crystal, symmetry, system, method, remark, result
[La(C6H5O7)(H2O)6]⁰(aq), -, "tricapped trigonal prismatic, singlet, ligand bound by 3 carboxyl O, protonated at alcohol O; ligand, in any protonation state: citrate", ωB97M-V/SMD//B3LYP-D4 with 12 explicit outer waters, -, summed IAO partial charge of the outer waters -0.06 e
Al, "Fm-3m, No. 225", "Ti-S complex (substitutional Ti and off-center substitutional S on two Al sites), 4.29 Å pair in a 108-site cell, parent sites 3.99 Å apart, no host atom common to both first shells, S–Al coordination number 3", RPBE on rescaled r2SCAN geometries, "the same calculation in r2SCAN missed its lab check on indium's pairs in Cu and Ag; takes r2SCAN's k-mesh correction, which is too large for this functional; may include binding to the vacancy beside S; the interaction reaches far, so further shells and periodic images may matter", binding energy (positive for attraction) 0.183 eV
La-doped wurtzite GaN with La on 8.33% of cation sites, -, "(0001) growth plane, +2% biaxial strain, disorder represented by a single quasi-random Ga44La4N48 supercell", PBEsol, not checked against measurements, "longitudinal bulk acoustic wave velocity along the c axis, open circuit 7.10 km/s"
H + Te system (two neutral atoms in free space), -, "sign convention: + for a positive Te end, state: lowest found", scalar-relativistic r2SCAN, -, dipole moment with the atoms 0.6 Å apart -0.67 D; dipole moment with the atoms 0.7 Å apart -0.88 D; dipole moment with the atoms 0.8 Å apart -0.96 D; dipole moment with the atoms 0.9 Å apart -0.92 D; dipole moment with the atoms 1 Å apart -0.84 D; dipole moment with the atoms 1.1 Å apart -0.73 D
Sc-site Al at the coincidence interface of Al3Sc(111) on O-terminated α-quartz SiO2(0001), -, "most favourable site, a single antisite atom per 0.87 nm², 3:4 in-plane cell ratio, misoriented by 30°, SiO2 strained 1.7%/1.7%", r2SCAN, "an idealized interface, with no sites tried inside the SiO2; the partner has distorted; a lower structure may exist", nearest-neighbour Al-O distance of the antisite atom 1.92 Å; nearest-neighbor Al-Al separation around the Al antisite 2.61 Å; V_Voronoi of the Al antisite atom 19.1 Å^3
Pca2_1 ZrO2 (111) slab in vacuum (8 cation layers), -, "polarization along c, 1 OH⁻ adsorbed on the positive surface and 1 H⁺ on the negative surface per 46 Å² cell", r2SCAN on r2SCAN+rVV10 geometries, not checked against measurements, "surface energy γ (mean of both faces, relative to the crystal and free H2O at 0 K) 1.0 J/m²; energy above the monoclinic bulk (space group P21/c), with H2O referenced to the free molecule at 0 K 221.9 meV per cation; bulk energy of the parent phase with respect to monoclinic P21/c bulk 50.0 meV per cation; ΔE_rxn per pair of charges added to the faces (clean-slab reference, H2O consumed, exothermic if negative) -2.676 eV"
reactant adduct in the vapor-phase ligand-exchange step SiH(CH3)3 + AlH3 → SiH2(CH3)2 + AlH2(CH3), -, spin multiplicity 1, ωB97M-V//ωB97X-D3(BJ), not checked against measurements, ΔH_298 with respect to the isolated reactants -39.7 kJ/mol
W adatom on the bcc W(111) surface, -, ideal bulk-truncated surface, r2SCAN + transition-state theory with r2SCAN vibrations, this method missed its lab check; this ideal face wouldn't be stable in equilibrium, "lg D_defect (D in cm²/s, 300 °C) -24.0"